Simulation summary

Within r2SCAN meta-GGA, a neutral Si vacancy in CsBeSiH5 (C2/m) is found to have a change in net magnetic moment per vacancy of 0.00 Bohr magnetons. Within r2SCAN meta-GGA, a neutral O vacancy in LuY2CuO6 (P2/c) is found to have a change in net magnetic moment per vacancy of 2 Bohr magnetons. Within r2SCAN meta-GGA, a neutral S vacancy in Ca8As2S5 (C2/m) is found to have a change in net magnetic moment per vacancy of 0.00 Bohr magnetons. Within r2SCAN meta-GGA, a neutral vacancy on the O sublattice (VO) in GeAs$_2$O$_7$ (P-1) is found to have a change in net magnetic moment per vacancy of 0.00 Bohr magnetons. Within r2SCAN meta-GGA, a neutral vacancy on the Sr sublattice (VSr) in Sr$_{23}$SiO$_{24}$ (Pm) is found to have a change in net magnetic moment per vacancy of 0.00 Bohr magnetons. Within r2SCAN meta-GGA, a neutral N vacancy in Li7ScHf2N6 (P-31m) is found to have a change in net magnetic moment per vacancy of 0.00 Bohr magnetons. Within r2SCAN+rVV10, a neutral Te vacancy in Ba6Mg2Sb2Te5 (R-3m) is found to have a change in net magnetic moment per vacancy of 1 Bohr magnetons. Within r2SCAN meta-GGA, a neutral vacancy on the Mg sublattice (VMg) in PdMg$_9$Si$_{10}$P$_{20}$ (P1) is found to have a change in net magnetic moment per vacancy of 0.00 Bohr magnetons. A neutral O vacancy in La2CoHfO6 (P21/c) was studied in r2SCAN+U+rVV10, where its change in net magnetic moment per vacancy equals 0.00 Bohr magnetons. Within r2SCAN meta-GGA, a neutral vacancy on the N sublattice (VN) in Ti$_7$Mn$_2$N$_9$ (Fm-3m) is found to have a change in net magnetic moment per vacancy of 0.65 Bohr magnetons. A neutral vacancy on the Ag sublattice (VAg) in InCdHgAgSe$_4$ (I-4) was studied in r2SCAN+rVV10, where its change in net magnetic moment per vacancy equals 0.00 Bohr magnetons. Within r2SCAN meta-GGA, a neutral Ni vacancy in Ni2Ga3 (Cm) is found to have a change in net magnetic moment per vacancy of 0.00 Bohr magnetons. Within r2SCAN+rVV10, a neutral vacancy on the S sublattice (VS) in InYS$_2$ (R-3m) is found to have a change in net magnetic moment per vacancy of 0.00 Bohr magnetons. Within r2SCAN meta-GGA, a neutral vacancy on the O sublattice (VO) in double perovskite BYNO is found to have a change in net magnetic moment per vacancy of 0.00 Bohr magnetons. A neutral vacancy on the Zr sublattice (VZr) in Zr$_3$TeO$_8$ (P2$_1$/c) was studied in r2SCAN meta-GGA, where its change in net magnetic moment per vacancy equals 0.00 Bohr magnetons. Within r2SCAN meta-GGA, a neutral vacancy on the Ta sublattice (VTa) in Ta$_2$K$_4$Se$_9$ (P-1) is found to have a change in net magnetic moment per vacancy of 1 Bohr magnetons. A neutral vacancy on the O sublattice (v$_{\mathrm{O}}$) in VCsTeO$_6$ (Ima2) was studied in r2SCAN meta-GGA, where its change in net magnetic moment per vacancy equals 0.00 Bohr magnetons. Within r2SCAN meta-GGA, a neutral O vacancy in Pb2Sc4TiO12 (P-1) is found to have a change in net magnetic moment per vacancy of 0.00 Bohr magnetons. Within HSE06 hybrid DFT, a neutral vacancy on the O sublattice (VO) in BiInB$_2$O$_6$ (R-3) is found to have a change in net magnetic moment per vacancy of 0.00 Bohr magnetons. A neutral vacancy on the N sublattice (VN) in Zr$_{15}$SbO$_7$N$_{17}$ (P1) was studied in r2SCAN meta-GGA, where its change in net magnetic moment per vacancy equals 1 Bohr magnetons. A neutral In vacancy in InGaAs2 (P-42c) was studied in r2SCAN+rVV10 (remark: unsure), where its change in net magnetic moment per vacancy equals 0.00 Bohr magnetons. A neutral vacancy on the O sublattice (VO) in SiAs$_2$O$_7$ (P2$_1$) was studied in r2SCAN meta-GGA, where its change in net magnetic moment per vacancy equals 0.00 Bohr magnetons. A neutral vacancy on the Te sublattice (VTe) in Mg$_6$Sb$_2$Te$_3$ (I-4m2) was studied in r2SCAN+rVV10, where its change in net magnetic moment per vacancy equals 0.00 Bohr magnetons. Within r2SCAN meta-GGA, a neutral O vacancy in ThTiO4 (I41/a) is found to have a change in net magnetic moment per vacancy of 0.00 Bohr magnetons.